DFT results

transition-state theory on rev-vdW-DF2//r²SCAN+rVV10 run on clean W(110), (cyclopentadienyl)tris(dimethylamido)hafnium adsorbed on a full inhibitor layer of 1,3-dimethylimidazol-2-ylidene (bound by IMe → C5H7N2* + ½ H2; 3.4 per nm²), less one molecule per cell,, 1.48 nm² periodic slab model (remark: not checked against measurements; its electronic state is in doubt; with estimated vibrations) finished: Arrhenius activation energy of molecular desorption (250 °C) = 0.71 eV, log10 of the rate constant of molecular desorption in s⁻¹ (150 °C) = 10.7, log10 of the rate constant of molecular desorption in s⁻¹ (250 °C) = 12.3
DD-PBE0 run on interstitial H in amorphous In-Zn oxide (In:Zn = 1:2), 156-atom sample no. 2, Fermi level at the conduction band minimum, against ½H2 (remark: a learned potential made the glass; not checked against measurements; corrected for the glass's own relaxation) finished: formation energy at the most stable site (charge +1) = -1.23 eV
HSE06 run on hexagonal gallium(III) nitride, defect pair of a vacant nitrogen site and gallium-site magnesium (Va_N–Mg_Ga), charge +1, spin 1/2, about Cs symmetry, nucleus: Mg with 3 N at 1.99 to 2.01 Å, part of the defect, 3.44 Å from the atom with the most spin (remark: this charge is never the stable one) finished: quadrupole coupling eQVzz/h of ²⁵Mg = 26.4 MHz, field-gradient asymmetry η = 0.09, net spin on the atom (in its Voronoi cell) = 0.120 electrons, net s spin on the atom (in its PAW sphere) = 0.002 electrons, net p spin on the atom (in its PAW sphere) = 0.007 electrons, net d spin on the atom (in its PAW sphere) = 0.002 electrons
rev-vdW-DF2//r²SCAN+rVV10 run on (2,4-dimethylpentadienyl)(ethylcyclopentadienyl)ruthenium adsorbed on β-Si3N4(0001) with 6.0 F and 6.0 NH per nm², 0.67 intact molecules per nm² (remark: not checked against measurements) finished: adsorption energy (negative if bound) = -0.54 eV
optB88-vdW//rev-vdW-DF2 run on the reaction NH* + O* → OH* + N* on Al/Ir-terminated IrAl(110) (remark: not checked against measurements) finished: reaction energy (each species adsorbed separately) = 0.85 eV
PBE0-D3(BJ)//ωB97X-D3(BJ) run on the gas-phase ion-pair formation e⁻ + CrO2Cl → CrOCl⁺ + O⁻ + e⁻ (remark: not checked against measurements; a ground state's spin is unsure) finished: thermochemical threshold energy at 0 K = 12.12 eV
binary-encounter-Bethe (BEB) theory on Hartree-Fock orbitals with an ωB97M-V threshold run on gaseous InMe(OtBu), name: (tert-butoxo)(methyl)indium (remark: not checked against measurements) finished: peak total electron-impact ionization cross section = 19.2 Å², electron energy at the peak of the ionization cross section = 78 eV
rev-vdW-DF2 run on solid CCl3F3Si (SMILES FC(F)(F)[Si](Cl)(Cl)Cl), C2/m molecular crystal with 2 formula units in the primitive unit cell finished: mean Si-Cl bond length = 2.027 Å, mean Si-C bond length = 1.935 Å, shortest intermolecular Cl-F contact = 3.25 Å, shortest intermolecular F-F contact = 3.01 Å, shortest intermolecular Cl-Cl contact = 3.76 Å
r²SCAN run on amorphous Ga-Zn mixed oxide with a molar Ga-to-Zn ratio of 5:1, Ga atom (neighbours O at 1.84, 1.86, 1.88 and 1.88 Å; nearest metal Ga at 3.08 Å; 4.24 Å from the defect) at an O vacancy (charge +1; the missing O was bonded to 3 Ga and 1 Zn; nearest metals Ga at 1.7 Å, Ga at 2.1 Å, Ga at 2.1 Å, Zn at 2.7 Å and Ga at 3.5 Å) (remark: not checked against measurements; a learned potential made the glass; this method's Ga and In couplings were 30 to 70% too small in two measured radicals; the isotropic part lacks core polarization; this form is never the stable one in HSE06) finished: isotropic ⁶⁹Ga hyperfine coupling = 73.1 MHz, principal ⁶⁹Ga hyperfine value (smallest in size) = 70.0 MHz, principal ⁶⁹Ga hyperfine value (middle in size) = 70.2 MHz, principal ⁶⁹Ga hyperfine value (largest in size) = 78.9 MHz
r²SCAN+rVV10 run on bare a-InGaZnO4 surface, surface Zn atom (bonded to 3 O, and to N of the adsorbate; 1.1 Å below the adsorbate-free surface's top heavy atom) beside reacted ZrCp(NMe2)3 (split into C9H17N2Zr (on O and Zn) and C2H6N (on Ga)), adsorbate coverage of 0.86 per nm² (remark: one small patch, and a learned potential made the glass; other products may be lower) finished: shortest bond length Zn-O = 1.88 Å, longest bond length Zn-O = 2.14 Å, bond length Zn-N (to the adsorbate) = 2.13 Å
transition-state theory on r²SCAN+rVV10 run on clean Mo(110), MoCl5 adsorbed on a full inhibitor layer of pentanenitrile (bound by BuCN → C5H8N* + ½ H2; 2.6 per nm²), 1.54 nm² periodic slab model (remark: not checked against measurements; with estimated vibrations) finished: Arrhenius activation energy of molecular desorption (400 °C) = 2.30 eV, log10 of the prefactor of molecular desorption in s⁻¹ (400 °C) = 18.1, log10 of the rate constant of molecular desorption in s⁻¹ (250 °C) = -4.2, log10 of the rate constant of molecular desorption in s⁻¹ (400 °C) = 0.8, log10 of the rate constant of molecular desorption in s⁻¹ (550 °C) = 3.9
rev-vdW-DF2 run on *Mo(NH2)F5 → *MoF5 + *NH2 on β-Mo2N(001) (Mo/N-terminated) (remark: this method missed its lab check) finished: activation barrier from the adsorbed reactant = 0.26 eV